First-principles data

The Ni-Cl complex formed by replacing two Cu atoms with one Ni and one Cl in Cu (Fm-3m) (108-site supercell, 3.72 Å apart, on lattice sites 3.57 Å apart, sharing 4 host neighbours) was studied in r2SCAN, where its local magnetic moment on Ni equals 0.00 μ_B and its local magnetic moment on Cl equals 0.00 μ_B.